SrCaB2O5 [Pbca] was studied in r²SCAN + spin-orbit coupling, where its spin splitting of the valence band equals 0.00 meV, its valence-band spin-splitting coefficient α equals 0.00 eV Å, its magnitude of the conduction-band spin splitting equals 0.00 meV and its SOC-induced spin-splitting parameter α (conduction band) equals 0.00 eV Å.
Within r²SCAN + spin-orbit coupling, AuAlAt4 [I-4] is found to have a spin splitting of the valence band of 2 meV, a valence-band spin-splitting coefficient α of 0.10 eV Å, a magnitude of the conduction-band spin splitting of 12 meV and a SOC-induced spin-splitting parameter α (conduction band) of 0.58 eV Å.
monoclinic C8H18N4O3 [C2/c, #15] was studied in r²SCAN + spin-orbit coupling, where its spin splitting of the valence band equals 0.00 meV, its valence-band spin-splitting coefficient α equals 0.00 eV Å, its magnitude of the conduction-band spin splitting equals 0.00 meV and its SOC-induced spin-splitting parameter α (conduction band) equals 0.00 eV Å.
Within r²SCAN + spin-orbit coupling, orthorhombic BaSrSi [Pnma, #62] is found to have a spin splitting of the valence band of 0.00 meV, a valence-band spin-splitting coefficient α of 0.00 eV Å, a magnitude of the conduction-band spin splitting of 0.00 meV and a SOC-induced spin-splitting parameter α (conduction band) of 0.00 eV Å.
Within r²SCAN + spin-orbit coupling, Cs3Rb2NaBr6 [C2/m] is found to have a spin splitting of the valence band of 0.00 meV, a valence-band spin-splitting coefficient α of 0.00 eV Å, a magnitude of the conduction-band spin splitting of 0.00 meV and a SOC-induced spin-splitting parameter α (conduction band) of 0.00 eV Å.
Within r²SCAN + spin-orbit coupling, LuAcS3 [Cmcm] is found to have a spin splitting of the valence band of 0.00 meV, a valence-band spin-splitting coefficient α of 0.00 eV Å, a magnitude of the conduction-band spin splitting of 0.00 meV and a SOC-induced spin-splitting parameter α (conduction band) of 0.00 eV Å.
Within r²SCAN + spin-orbit coupling, KCdScCl6 [P-31c] is found to have a spin splitting of the valence band of 0.00 meV, a valence-band spin-splitting coefficient α of 0.00 eV Å, a magnitude of the conduction-band spin splitting of 0.00 meV and a SOC-induced spin-splitting parameter α (conduction band) of 0.00 eV Å.
Within r²SCAN + spin-orbit coupling, hexagonal hydrogen [P63/mmc, #194] is found to have a spin splitting of the valence band of 0.00 meV, a valence-band spin-splitting coefficient α of 0.00 eV Å, a magnitude of the conduction-band spin splitting of 0.00 meV and a SOC-induced spin-splitting parameter α (conduction band) of 0.00 eV Å.
Cs2TlSc3F12 [R-3m] was studied in r²SCAN + spin-orbit coupling, where its spin splitting of the valence band equals 0.00 meV, its valence-band spin-splitting coefficient α equals 0.00 eV Å, its magnitude of the conduction-band spin splitting equals 0.00 meV and its SOC-induced spin-splitting parameter α (conduction band) equals 0.00 eV Å.
Within r²SCAN + spin-orbit coupling, cubic Rb2TlRhCl6 [Fm-3m, #225] is found to have a spin splitting of the valence band of 0.00 meV, a valence-band spin-splitting coefficient α of 0.00 eV Å, a magnitude of the conduction-band spin splitting of 0.00 meV and a SOC-induced spin-splitting parameter α (conduction band) of 0.00 eV Å.
Within r²SCAN + spin-orbit coupling, triclinic Cs2Hg3Sn2S8 [P-1, #2] is found to have a spin splitting of the valence band of 0.00 meV, a valence-band spin-splitting coefficient α of 0.00 eV Å, a magnitude of the conduction-band spin splitting of 0.00 meV and a SOC-induced spin-splitting parameter α (conduction band) of 0.00 eV Å.
Within r²SCAN + spin-orbit coupling, monoclinic NaInGeS3 [P21/m, #11] is found to have a spin splitting of the valence band of 0.00 meV, a valence-band spin-splitting coefficient α of 0.00 eV Å, a magnitude of the conduction-band spin splitting of 0.00 meV and a SOC-induced spin-splitting parameter α (conduction band) of 0.00 eV Å.